DFT results

Calculations on an O atom (bonded to 1 Ga and 3 Zn; 3.52 Å from the defect) at an O vacancy (charge 0; the missing O was bonded to 4 Zn; nearest metals Zn at 1.5 Å, Zn at 1.8 Å, Zn at 1.9 Å, Zn at 2.5 Å and Zn at 3.3 Å) in amorphous Ga-Zn-O with Ga:Zn = 1:5 with LAK on r2SCAN geometries (remark: such values missed their lab check; a learned potential made the glass) yield an electric quadrupole coupling constant C_Q of the O-17 nucleus of 2.93 MHz. Calculations on an O atom (bonded to 2 Ga and 1 Zn; 3.69 Å from the defect) at an O vacancy holding one H (charge -1; as H on metal; the missing O was bonded to 1 In, 1 Ga and 2 Zn; nearest metals Ga at 1.8 Å, Zn at 2.1 Å, In at 2.4 Å, Zn at 2.7 Å and Ga at 3.2 Å) in amorphous In-Ga-Zn-O (In:Ga:Zn = 3:2:1) with r2SCAN (remark: such values missed their lab check; a learned potential made the glass; it may ionize in a larger cell; metals trap two of the electrons, and in HSE06 such forms are almost never as stable as charge +1) yield an electric quadrupole coupling constant C_Q of the O-17 nucleus of 5.43 MHz and an electric field gradient asymmetry parameter of 0.40. With LAK on r2SCAN geometries, we obtain for an O atom (bonded to 2 Ga and 1 Zn; 3.95 Å from the defect) at interstitial H (charge +1; as a hydroxyl; nearest metals Ga at 2.3 Å, Zn at 2.4 Å, Ga at 2.5 Å, Ga at 2.5 Å and Zn at 2.6 Å) in amorphous Ga-Zn-O with Ga:Zn = 2:1 (remark: such values missed their lab check; a learned potential made the glass; the sign means little, as η is near 1) an electric quadrupole coupling constant C_Q of the O-17 nucleus of 4.55 MHz. With r2SCAN, we obtain for an O atom (bonded to 3 Ga; 2.71 Å from the defect) at interstitial H (charge -1; as a hydroxyl; nearest metals Ga at 2.3 Å, Ga at 2.5 Å, Ga at 2.6 Å, Ga at 2.7 Å and Ga at 2.9 Å) in amorphous In-Ga oxide (In:Ga = 1:5) (remark: such values missed their lab check; a learned potential made the glass; metals trap two of the electrons, and in HSE06 such forms are almost never as stable as charge +1; includes a lasting rearrangement of the glass) an electric quadrupole coupling constant C_Q of the O-17 nucleus of 6.46 MHz and an electric field gradient asymmetry parameter of 0.06. Calculations on an O atom (bonded to 3 In and 1 Zn at 2.12 to 2.35 Å) in amorphous In-Zn-O with In:Zn = 5:1 (defect-free, melt-quenched sample 3) with r2SCAN with semicore states (remark: such values missed their lab check; a learned potential made the glass) yield an electric quadrupole coupling constant C_Q of the O-17 nucleus of 2.91 MHz. With HSE06 on r2SCAN geometries, we obtain for an O atom (bonded to 1 In, 1 Ga and 2 Zn; 3.29 Å from the defect) at an O vacancy with one H 3.7 Å away (charge -1; as H on metal; the missing O was bonded to 1 In, 1 Ga and 2 Zn; the metals nearest to the vacant site are Ga at 1.2 Å, Ga at 1.7 Å, Ga at 2.8 Å, Zn at 3.0 Å and In at 3.3 Å) in amorphous InGaZnO4 cooled from the melt at 3 K/ps (remark: such values missed their lab check; a learned potential made the glass; it may ionize in a larger cell; metals trap two of the electrons, and in HSE06 such forms are almost never as stable as charge +1; the sign means little, as η is near 1) an electric quadrupole coupling constant C_Q of the O-17 nucleus of -3.20 MHz. With r2SCAN, we obtain for an O atom (bonded to 3 In and 1 Zn; 3.77 Å from the defect) at an O vacancy with two H 4.1 and 4.2 Å away (charge 0; as two H on metals; the missing O was bonded to 4 In; the metals nearest to the vacant site are In at 2.3 Å, In at 2.6 Å, In at 2.6 Å, In at 2.8 Å and Zn at 3.0 Å) in amorphous In-Zn-O with In:Zn = 1:2 (remark: such values missed their lab check; a learned potential made the glass) an electric quadrupole coupling constant C_Q of the O-17 nucleus of 2.34 MHz and an electric field gradient asymmetry parameter of 0.45. Calculations on an O atom (bonded to 3 Ga at 1.86 to 1.90 Å) (the 4th highest in coupling of 4 such) in non-crystalline Ga2O3 (defect-free, melt-quenched sample 7) with r2SCAN with semicore states (remark: such values missed their lab check; a learned potential made the glass) yield an electric quadrupole coupling constant C_Q of the O-17 nucleus of 5.38 MHz.